The Se–vacancy complex (Se_P–V_P) in indium(III) phosphide (InP) (charge +1, spin 1/2, about C1 symmetry, nucleus: In with 2 P at 2.62 to 2.70 Å, 1 Se at 3.10 Å and 2 In at 3.14 to 3.29 Å, 3.14 Å from the atom with the most spin) was studied in DD-PBE0 on HSE06 geometries (remark: this charge is never the stable one; the isotropic part lacks core polarization), where its isotropic part of the ¹¹⁵In hyperfine interaction equals -336 MHz and its b(¹¹⁵In) (A∥ = a + 2b) equals 56.0 MHz.
The Mg–Sn complex (Mg_In–Sn_In) in c-indium sesquioxide (charge +1, spin 1/2, on the In site with 6 O at a mean 2.18 Å and the In site with 6 O at a mean 2.19 Å, about C1 symmetry, nucleus: In with 6 O at 2.13 to 2.27 Å, 4.64 Å from the atom with the most spin) was studied in HSE06 hybrid DFT (remark: the isotropic part lacks core polarization), where its isotropic part of the ¹¹⁵In hyperfine interaction equals -69.7 MHz and its b(¹¹⁵In) (A∥ = a + 2b) equals 3.38 MHz.
A Re dopant on a Ga site (Re_Ga) in monoclinic indium gallium zinc oxide (InGaZnO4) (space group P2/m) (Ga and Zn ordered in rows, charge +2, spin 1, about Cs symmetry, nucleus: In with 6 O at 2.13 to 2.25 Å, 3.69 Å from the atom with the most spin, mean of 2 alike) was studied in PBEsol on HSE06 geometries (remark: the isotropic part lacks core polarization), where its isotropic part of the ¹¹⁵In hyperfine interaction equals 63.7 MHz and its b(¹¹⁵In) (A∥ = a + 2b) equals 2.52 MHz.